{"compound": "monolayer PbGeSSe in the SnS structure (Ge, Se above, Pb, S below)", "system": "uniform polarization reversal at fixed lattice, s is the path length over all atoms", "method": "r2SCAN+rVV10", "remark": "not checked against measurements", "polar displacement of the metals along the armchair axis at s = 0.7 Å [Å]": -0.19, "polar displacement of the metals along the armchair axis at s = 0.83 Å [Å]": -0.28, "polar displacement of the metals along the armchair axis at s = 0.94 Å [Å]": -0.34}